Computed values

compound; space group; theory; ΔE_f [eV/atom]
LaCd3Al2; P6/mmm, no. 191; r2SCAN; -0.19
Pb3GeSn2; P3m1, no. 156; HSE06; 0.20